Calculated properties

Li2MgZnH6 (R3) by HISS (remark: doubtful: the cell and its end members may not have kept one structure) -> mixing energy relative to LiMgH3 and LiZnH3 in the R3c structure 23.17 meV/atom